Crystal, Symmetry, Case, Method, Result, experiment
CsSrRuIr₃Si₂As₂, Pmm2, -, r2SCAN, ΔHf -0.7 eV/atom, -
ilmenite-type lithium tantalate, R3̄, -, HSE06, theoretical smallest direct gap 6.11 eV, LiTaO3 (R3c): smallest direct gap = 4.9 eV (298 K)
RuSn, P213, -, r2SCAN, total magnetic moment per atom 0.0 μB per atom, -
(011̄2)-oriented TiTa(PO₄)₃ surface, R3̄, -, r2SCAN, surface energy σ 0.8 J/m^2, -
(0001)-oriented ScInSe₂ surface, R3̄m, -, r2SCAN+rVV10, depth of the conduction band minimum below the vacuum level in semilocal DFT 3.45 eV; depth of the valence band maximum below the vacuum level in semilocal DFT 3.55 eV, -
BaZn₃Al₂, Pnma, -, r2SCAN, total magnetic moment per atom 0.0 μB per atom, -
Ag2Cd2P3S9, R32, -, HSE06, volume 26 Å³/atom, -
Pd3Au3Zn2Ga2Al2, P-3m1, "(11-20) surface, slab: large", RPBE, hydrogen adsorption energy calculated with the RPBE functional 0.22 eV; ΔE_CO* (RPBE) -0.47 eV; ΔE(*H) − ΔE(*CO) (GGA-RPBE) 0.68 eV, -
GeSe, R-3m, -, r2SCAN+D4, sliding barrier ΔE_slide 1.24 meV/Å^2, -
SnMoO₄F₂, P1̄, -, r2SCAN+rVV10, volume 13 Å³/atom, -
ZrSiBi, I4/mmm, face: (0 0 1), "r2SCAN+rVV10, with faces that a learned potential relaxed and DFT didn't", 5 nm particle formation energy from slabs optimized with a machine learning potential rather than DFT -0.264 eV/atom, -
Ta₂Co₃Ga, P6₃/mmc, -, r2SCAN, rigidity modulus 89 GPa; Young's modulus (Y) 232 GPa, -
(0001)-oriented SrLa₂O₄ surface, P3m1, -, r2SCAN+rVV10, surface energy σ 0.5 J/m^2, -
Cs₂PtTe₂S, P2₁/m, -, r2SCAN+rVV10, total magnetic moment per atom 0.0 μB per atom, -
CsBaMnCrN4, Pbcm, -, "r2SCAN, for its lowest face", specific surface energy 0.14 J/m^2; ionisation energy (IE) for this crystal face 1.10 eV, -
scandium tantalate (ScTaO₄), P4̄2₁m, -, r2SCAN, total magnetic moment per atom 0.0 μB per atom, -
GaSi₃Sb, Cc, H in an interstitial position, "r2SCAN+rVV10, against HSE06's band edges", "donor ionization energy ΔED from the conduction band edge 0.49 eV; defect acceptor level above the valence band edge 0.39 eV; ionisation energy of the defect's deepest level with respect to the closer band edge 0.39 eV; E_f(H_i⁺, EF = E_VBM) 1.26 eV", -
Pt2GeSi, Pmc21, -, r2SCAN, crystal density 12.92 g/cm3; decomposition energy ΔEd (compound minus competing phases) 10 meV per atom; cohesive energy Ec 5.56 eV/atom; total density of states (TDOS) at EF 0.23 per eV per atom, -
Ti10Ga4Sn3, Pmma, interstitial N, r2SCAN, E_bind (single N interstitial) 4.08 eV; effective volume of one added nitrogen atom -1.8 Å3; net cell magnetic moment change ΔM for one added N atom 0.10 μ_B, -
(0001)-oriented Ta₂CdC surface, P3̄m1, -, PBEsol, workfunction 4.5 eV, -
LiBaSb, P6₃/mmc, -, r2SCAN+rVV10, compression modulus 33 GPa, -
KHf4N5, R-3m, -, r2SCAN, volume 13 Å³/atom, -
Ba₂SnB₆S₁₂, R3̄, -, r2SCAN, volume 23 Å³/atom, -
V₂GaAl₂₀, Fd3̄m, compare: mixture, RPBE against the same mixture, RPBE energy relative to the mixture of competing phases 8 meV per atom, -
Ba₂SrGe₂Si₂Se, Ima2, -, r2SCAN+rVV10, compression modulus 39 GPa, -
Th₂O₃Te, P4/nmm, compare: mixture, LDA against the same mixture relaxed again, LDA energy relative to the mixture of competing phases 14 meV per atom, -
BeCN₂, Pna2₁, -, HSE06, total magnetic moment per atom 0.0 μB per atom, -
(101̄7)-oriented La₄YON₄ surface, R3̄m, -, r2SCAN+rVV10, surface energy σ 1.1 J/m^2, -
Li₂Ni₂Ga₂Si, R3̄m, -, PBEsol, total magnetic moment per atom 0.0 μB per atom, -
MnNi5Ge3, P63/mcm, -, r2SCAN, crystal density 8.71 g/cm3; decomposition energy ΔEd (compound minus competing phases) 51 meV per atom; cohesive energy Ec 4.48 eV/atom; total density of states (TDOS) at EF 0.48 per eV per atom, -
(010)-oriented Zn₂AsI surface, Pna2₁, against: water, r2SCAN+rVV10, depth of the valence band maximum below the vacuum level in semilocal DFT 5.49 eV; depth of the conduction band minimum below the vacuum level in semilocal DFT 3.64 eV, -
Ca₂Pb₂YInTe₆, C2/m, H in an interstitial position, "the study of a defect (r2SCAN, against HSE06's band edges)", "energy of formation of the defect with the Fermi energy at the gap centre, in the growth limit that favours it 1.14 eV", -